Simulation summary

## substrate-free HfO$_2$ film with a thickness of 3 cation layers, cut parallel to the (111) plane of the polar Pca21 crystal, P along c, 1 F⁻ adsorbed on the P+ surface and 1 F substituting for O on the P− surface per 45 Å²
r2SCAN+rVV10 results
remark: not checked against measurements
effective coordination number (ECN) in cation layer 1, counting from the positively polarised face: 5.9
effective coordination number (ECN) in cation layer 2, counting from the positively polarised face: 6.8
effective coordination number (ECN) in cation layer 3, counting from the positively polarised face: 5.9

## unsupported (111) nanosheet comprising 5 cationic layers of m-ZrO$_2$ (P21/c), each surface carrying 1 added NH$_3$ per 49 Å²
r2SCAN+rVV10 results
remark: not checked against measurements
effective coordination number in cation layer 1 from the surface, averaged over both faces: 5.8
effective coordination number in cation layer 2 from the surface, averaged over both faces: 6.6
effective coordination number in cation layer 3 from the surface, averaged over both faces: 6.7

## a free-standing (101) film of 8 cation layers cut from polar orthorhombic (Pca21) Hf0.5Zr0.5O2, polar axis c, Hf and Zr in alternate planes, with 1 × (OH⁻ added on the positive face and H⁺ added on the negative face) per 37 Å² cell
r2SCAN+rVV10 results
remark: not checked against measurements
effective coordination number (ECN) in cation layer 1, counting from the positively polarised face: 5.2
effective coordination number (ECN) in cation layer 2, counting from the positively polarised face: 6.8
effective coordination number (ECN) in cation layer 3, counting from the positively polarised face: 6.8
effective coordination number (ECN) in cation layer 4, counting from the positively polarised face: 6.7
effective coordination number (ECN) in cation layer 5, counting from the positively polarised face: 6.8
effective coordination number (ECN) in cation layer 6, counting from the positively polarised face: 6.8

## 4-cation-layer rutile (P42/mnm) TiO$_2$(101) slab in vacuum, bare surfaces
r2SCAN+rVV10 results
remark: not checked against measurements
effective coordination number in cation layer 1 from the surface, averaged over both faces: 4.3
effective coordination number in cation layer 2 from the surface, averaged over both faces: 5.7